Computed values

Q: What does RPBE give for the (111) surface of Nb₃Zn₃C [Fd3̄m, no. 227]?
A: The adsorption energy of H by RPBE is -1.152 eV.

Task: estimate the r²SCAN result for NiPdGa [C2/m, no. 12].
Answer: energy of the cheapest swap of two unlike atoms -0.05 eV

Task: estimate the r²SCAN result for BaInAs [P4/nmm].
Answer: mean surface energy of the equilibrium shape 0.30 J/m², share of the equilibrium shape on its main form of face 70 %, flatness of the equilibrium shape 1, elongation of the equilibrium shape 1.19, sphericity of the equilibrium shape 0.80 and formation energy of a 5 nm particle -0.793 eV per atom

Q: What does r²SCAN+rVV10 give for RbK3(TeO3)2 [P3]?
A: The net moment is 0.00 μB/atom.

Q: What does r²SCAN give for V₆SnSi [Pm3̄, no. 200]?
A: The density is 6.75 g/cm³, the energy above competing phases is 48 meV/atom, the cohesive energy is 4.77 eV/atom and the states at Fermi level is 1.05 per eV per atom.

Q: What does r²SCANh give for CuPS [Pnma, no. 62]?
A: The volume is 17.3 Å³/atom.

Q: What does r²SCAN give for Mg₄₀Zn₇GeN₃₂ [Imm2, no. 44]?
A: The volume is 12.2 Å³/atom.

Q: What does r²SCAN+rVV10 give for the (121) surface of Cu₄SiP₈ [I4₁/a, no. 88]?
A: The surface energy is 1.01 J/m2.

Q: What does HSE06 with spin-orbit coupling where it matters, over all directions give for ZnBeGe₂N₄ [Pmn2₁, no. 31]?
A: The mean electron mass is 0.28 m_e.

Q: What does r²SCAN+rVV10 give for AgCuZnSnTe₄ [I4̄, no. 82]?
A: The energy above competing phases is 17 meV/atom.

Q: What does r²SCAN give for NiCoO3 [R-3]?
A: The net moment is 0.20 μB/atom.

Task: estimate the r²SCAN result for ZrNbPd₆ [P4/mmm, no. 123].
Answer: net moment 0.14 μB/atom

Q: What does the study of adsorption in HSE06+D4 (starting from r²SCAN's structures) give for the (010) surface of YZr₃Ir₂ [Pmc2₁, no. 26]?
A: The adsorption energy of CO by HSE06+D4 is -2.79 eV.

Q: What does r²SCAN+rVV10 give for the (102) surface of Ga₆Se₇ [P2₁/m, no. 11]?
A: The surface energy is 0.32 J/m2.

Q: What does r²SCAN give for Ni7Rh3 [C2/m]?
A: The energy of formation is 0.01 eV/atom.

Q: What does r²SCAN give for the (211) surface of Ba₈Ta₇TcO₁₆N₈ [P4mm, no. 99] (remark: may be polar)?
A: The surface energy is 1.37 J/m2.

Task: estimate the r²SCAN, with faces that a learned potential relaxed and DFT didn't result for Hf₃SnO₈ [P1̄, no. 2].
Answer: formation energy of a 5 nm particle, from slabs that a learned potential relaxed and DFT didn't -3.154 eV per atom

Task: estimate the r²SCAN result for the (102) surface of SrPd₂Zn₂ [I4/mmm, no. 139].
Answer: work function 3.27 eV

Task: estimate the r²SCAN+rVV10, harmonic result for LaPb₂Bi₂ [Cmcm, no. 63].
Answer: lowest optical phonon at Γ (negative if imaginary) by r2SCAN 24 cm⁻¹, highest phonon at Γ without the LO shift by r2SCAN 114 cm⁻¹, lowest phonon among the waves that double the cell (negative if imaginary) by r2SCAN 10 cm⁻¹, most imaginary phonon (negative, or 0 if there is none) by r2SCAN 0 cm⁻¹, top of the phonon spectrum by r2SCAN 115 cm⁻¹ and mean phonon frequency by r2SCAN 64 cm⁻¹

Task: estimate the r²SCAN result for YGeO [P2₁/m, no. 11].
Answer: bulk modulus 80 GPa

Q: What does r²SCAN give for ScHf₄N₅ [I4/m, no. 87]?
A: The elongation of the equilibrium shape is 1, the flatness of the equilibrium shape is 1, the mean surface energy of the equilibrium shape is 1.671 J/m², the formation energy of a 5 nm particle is -1.806 eV per atom and the sphericity of the equilibrium shape is 0.81.

Q: What does r²SCAN+U give for the (101̄) surface of LuY₇Cr₈Te₈O₄₈ [P1̄, no. 2] (remark: may be polar)?
A: The surface energy is 1.35 J/m2.

Task: estimate the r²SCAN+rVV10 result for Pr₂InTe [Cmcm, no. 63].
Answer: volume 32.0 Å³/atom

Task: estimate the r²SCAN result for NiSbO4 [I41md].
Answer: volume 10.5 Å³/atom